{"compound": "AuMg4Pt2Rh", "space_group": "R-3m", "method": "DFT-r2SCAN", "σ_abs/V for a small spherical nanoparticle in water at λ = 400–700 nm [μm²/μm³]": 21, "σ_abs/V for a small spherical nanoparticle in water at λ = 700–1350 nm [μm²/μm³]": 4.3}
{"compound": "LaRu2Ga2", "space_group": "I4/mmm", "method": "DFT-r2SCAN", "σ_abs/V for a small spherical nanoparticle in water at λ = 400–700 nm [μm²/μm³]": 16, "σ_abs/V for a small spherical nanoparticle in water at λ = 700–1350 nm [μm²/μm³]": 5.9}
{"compound": "Ge2Nb2Y", "space_group": "I4/mmm", "method": "DFT-r2SCAN", "σ_abs/V for a small spherical nanoparticle in water at λ = 400–700 nm [μm²/μm³]": 12, "σ_abs/V for a small spherical nanoparticle in water at λ = 700–1350 nm [μm²/μm³]": 4.6}
{"compound": "La4NiTe3", "space_group": "Cmmm", "method": "r2SCAN+rVV10", "σ_abs/V for a small spherical nanoparticle in water at λ = 400–700 nm [μm²/μm³]": 14, "σ_abs/V for a small spherical nanoparticle in water at λ = 700–1350 nm [μm²/μm³]": 12}